Calculated properties

PBEsol gives the (100) tetragonal SrLa2Sn2 surface [P4/mbm] (13.5 Å film) a surface energy of 1.1 J/m2. LDA predicts that orthorhombic LaAu2ZnAl [F222] has a theoretical band gap of 0.0 eV.